First-principles data

monoclinic LaNb2O8Y in C2 | MACE-MPA-0 (machine-learned potential) | bulk modulus: 120 GPa